Compound	System	Functional	Remark	Result
bare W(110)	reaction MoO2(acac)2 → C10H13MoO6* + H* (by C-H scission; MoO2(acac)2 = bis(acetylacetonato)dioxomolybdenum) at a full inhibitor layer of aniline (bound by aniline → C6H6N* + ½ H2; 2.7 per nm²), less one molecule per cell,, 1.48 nm² cell, gas at 10 Pa	transition-state theory on r²SCAN+rVV10	not checked against measurements; with estimated vibrations	Arrhenius activation energy at 250 °C, relative to the adsorbed state 0.80 eV; log10 of the prefactor of the reaction from the adsorbed state in s⁻¹ at 250 °C 13.1; log10[k(250 °C)/s⁻¹] for the adsorbed precursor state reacting 5.3; log10 of the rate constant of the reverse reaction in s⁻¹ at 250 °C 6.6; base-10 logarithm of the reactive sticking coefficient, 250 °C 0.0
clean TiN(100) surface	reaction Mo(CO)6 → Mo(CO)5* + CO* at a full inhibitor layer of 1,3-dimethylimidazol-2-ylidene (bound by IMe → C5H7N2* + ½ H2; 3.4 per nm²), less one molecule per cell,, lateral cell area: 1.78 nm²	r²SCAN+rVV10	not checked against measurements	energy change of reaction from isolated reactants to adsorbed products -1.01 eV